compound & symmetry & system & functional & remark & result \\
\hline
triclinic TaNb$_{3}$P$_{8}$ (tantalum niobium phosphide) & P1 & - & r²SCAN & - & atomic volume 16.0 A^3/atom \\
SrBiO3 & R-3 & - & DFT-LDA & doubtful: it includes the strain energy of another functional's geometry & heat of formation -2.13 eV/atom \\
orthorhombic Cd4 Hg1 Se1 Te4 & Imm2 & - & PET-MAD-S 1.6 (machine-learned potential) & - & atomic volume 34.0 A^3/atom \\
rhombohedral NaAg$_{2}$AlF$_{6}$ (sodium silver aluminum fluoride) & R$\bar{3}$ & lead dopant on a sodium site (PbNa), 1/4 substitution & OFR2 & doubtful: it includes the strain energy of another functional's geometry & energy of substitution 3.13 eV \\